First-principles data

At the hybrid DFT (HSE06) level, SrIrGa3 [I4mm] (remark: without LO-TO splitting) shows a highest zone-center phonon of 220 cm-1. At the PBEsol+D3(BJ) level, rhombohedral Bi2Te3 [R-3m] (at 3 GPa) shows a calculated band gap of 0.28 eV. Measurements on Bi2Te3 (tetradymite-type, R-3m) at ambient pressure find a band gap of 0.13 eV (300 K).